Simulation summary

Calculations on the reaction Al-O-H* + SiCl4 → Al-O-SiCl3* + HCl (next cycle's ligand exchange; following O-H* + AlMe3 → O-AlMe2* + CH4 and then O-AlMe2* + H2O → O-AlMe(OH)* + CH4 and then O-AlMe(OH)* + H2O → O-Al(OH)2* + CH4; the grafted Al is bonded to one O and one OH of the surface) on α-cristobalite SiO2(101) with 4.9 single silanols per nm² (1.63 nm² cell) with RPBE//r²SCAN+rVV10 (remark: not checked against measurements; the starting surface has a lower form) yield an adsorption energy before reaction (negative if bound) of 0.22 eV, a reaction energy (from the separated reactants to the separated products) of -0.41 eV, a reaction energy (from the separated reactants to the adsorbed products, before desorption) of -0.31 eV and a desorption energy of the gaseous product of -0.10 eV.